AgSn2As3 (space group Cc) (gap: HSE06) was studied in an index that was given by hand (remark: with an index that was given by hand), where its mask's difference in best focus between two pitches equals 11.9 nm, its thickness for an optical density of 3 at 193 nm equals 38 nm, its contrast of the mask's dense lines equals 91.1 %, its film's refractive index n at 193 nm equals 1.24 and its film's extinction coefficient k at 193 nm equals 2.90.
gamma-N was studied in r²SCAN, with a whole hole, where its cross-section at the first peak of the N K edge with a whole hole equals 12.064 Mb, its first peak of the N K edge with a whole hole equals 400.8 eV, its first inflection of the N K edge with a whole hole equals 400.5 eV and its tallest peak of the N K edge with a whole hole equals 400.8 eV.